An O-on-N substitution in rocksalt zirconium(III) nitride (1 in 16) was studied in PBE, where its substitution energy equals -1.50 eV.
Within PBE, a Sn-on-Sb substitution (site 1 of 2) in Ga3AsSb2 (space group P3m1, no. 156) (1 in 8) is found to have a substitution energy of 0.62 eV.
A Sb-on-Se substitution in Pt2S2SeTe (space group P3m1, no. 156) (1 in 4) was studied in rev-vdW-DF2, where its substitution energy equals -0.19 eV.
A Te-on-As substitution (next to 4 Ga) in Ga2InAs3 (space group Cm, no. 8) (under +0.8% of biaxial strain in the (10-10) plane ({211} on the underlying cubic axes), 1 in 12) was studied in PBEsol (remark: doubtful), where its substitution energy equals 0.40 eV.
Within PBEsol, Bi substituting for Ge in GeSi9 (space group R3m) (1 in 4) is found to have a substitution energy of 1.52 eV.
Within PBE, a Ga-on-Si substitution (site 4 of 4) in TaTiSi4 (space group C2, no. 5) (1 in 20) is found to have a substitution energy of -0.10 eV.
Within PBEsol, a W-on-Mo substitution in MoMg2N2Cl (space group P-6m2, no. 187) (1 in 4) is found to have a substitution energy of 0.21 eV.
Within LDA, Ga substituting for Si in Ge2SiC (space group R3m) (1 in 7) is found to have a substitution energy of 0.07 eV.
Within r2SCAN+D3(BJ), a Sn-on-Ti substitution in TiZrSe3Te (space group Pm, no. 6) (1 in 4) is found to have a substitution energy of 2.90 eV.
Within r²SCAN, a Mo-on-Nb substitution in SbNbS4 (space group P-6m2, no. 187) (1 in 4) (remark: doubtful: it includes the strain energy of another functional's geometry) is found to have a substitution energy of 0.94 eV.
Within PBEsol, Sb substituting for Sn (next to 3 Ge and 1 Si) in Sn2Ge5Si (space group P3m1) (1 in 8) is found to have a substitution energy of 0.42 eV.
A Sc-on-W substitution in MoWS2Se2 (space group P-6m2, no. 187) (1 in 4) was studied in MACE-MPA-0+D3(BJ) (machine-learned potential), where its substitution energy equals -1.12 eV.
Within LDA, P substituting for C (site 6 of 8) in HfSiC2 (space group P1) (1 in 16) (remark: doubtful: it includes the strain energy of another functional's geometry) is found to have a substitution energy of -0.19 eV.
Within PBEsol, an Au-on-Ag substitution in B11 AgZr (1 in 16) is found to have a substitution energy of -0.90 eV.
Si substituting for Ga in zinc-blende GaN (space group F-43m) (1 in 16) was studied in LDA (remark: doubtful: it includes the strain energy of another functional's geometry), where its substitution energy equals 0.01 eV.
Within r2SCAN+D3(BJ), a Br-on-S substitution (site 4 of 4) in Sn2S2SeTe (space group P1, no. 1) (1 in 8) is found to have a substitution energy of -0.30 eV.
An In-on-Cr substitution in CrMo3N4 (space group P-3m1, no. 164) (1 in 4) was studied in r²SCAN, where its substitution energy equals 3.35 eV.
A W-on-Hf substitution (site 5 of 5) in TiHf7C4N4 (space group Pmm2, no. 25) (1 in 14) was studied in PET-OMat-S (machine-learned potential), where its substitution energy equals 3.31 eV.
Te substituting for Se (site 3 of 4) in MgZn4SSe4 (space group Cm) (1 in 12) was studied in PW91 (remark: doubtful: it includes the strain energy of another functional's geometry), where its substitution energy equals 1.08 eV.
Within WC, an I-on-Se substitution in ZnHgSSe (space group Pmm2, no. 25) (1 in 8) (remark: doubtful: it includes the strain energy of another functional's geometry) is found to have a substitution energy of 0.57 eV.
Within PET-OMat-S (machine-learned potential), Al substituting for Zn (site 5 of 5) in Mg2Zn5O7 (space group R3m) (1 in 15) is found to have a substitution energy of -2.69 eV.
Within optB88-vdW, a P-on-Te substitution (site 1 of 6) in Bi3SbTe6 (space group P1, no. 1) (1 in 18) (remark: doubtful: it includes the strain energy of another functional's geometry) is found to have a substitution energy of 1.27 eV.
Within LDA, a Sn-on-Bi substitution (next to 6 Se) in laitakarite (Bi4Se3) (1 in 16) (remark: doubtful: it includes the strain energy of another functional's geometry) is found to have a substitution energy of -0.13 eV.
Within MACE-MPA-0 (machine-learned potential), a Pb-on-In substitution in a sheet of GaInSe2 (1 in 8) is found to have a substitution energy of 0.85 eV.
Within PBE, Ti substituting for Sn in Ba2ZrSnO6 (space group Fm-3m) (1 in 4) is found to have a substitution energy of -4.23 eV.
Within r²SCAN, Ta substituting for Zr in ZrWAlC (space group P-6m2) (1 in 8) is found to have a substitution energy of 0.26 eV.
Al substituting for Cd in SnCdSe2 (space group P4/mmm) (1 in 8) was studied in TPSS (remark: doubtful: it includes the strain energy of another functional's geometry), where its substitution energy equals 0.05 eV.
N substituting for P in Al2PAs (space group R3m) (1 in 7) was studied in SevenNet-l3i5 (machine-learned potential), where its substitution energy equals 0.08 eV.
Within PBE, a Ge-on-Sn substitution in SnSiO4 (space group P21, no. 4) (1 in 6) (remark: doubtful: it includes the strain energy of another functional's geometry) is found to have a substitution energy of -0.64 eV.
Within PBE, a Nb-on-Pt substitution (next to 6 Te) in PtSeTe (space group P-3m1, no. 164) (1 in 8) is found to have a substitution energy of 0.38 eV.
Within PBEsol, a Sn-on-In substitution in InZnScO4 (space group R3m, no. 160) (1 in 4) (remark: doubtful) is found to have a substitution energy of 0.78 eV.
A Ga-on-Si substitution (site 1 of 2) in SnGe3Si2N8 (space group Pm, no. 6) (1 in 4) was studied in PBEsol, where its substitution energy equals 2.89 eV.